Sr2AuZn4Al3 (P-4m2), neutral Sr vacancy, 40-atom cell
functional: hybrid DFT (HSE06)
mean density of states in a window of roughly ±0.4 eV centred on E_F: 0.346 states/eV per atom

Ti2AlN (R3m, no. 160), neutral Ti vacancy (V_Ti) (site 1 of 2), 28-atom simulation cell
functional: MS-B86bl
mean density of states in a window of roughly ±0.4 eV centred on E_F: 0.438 states/eV per atom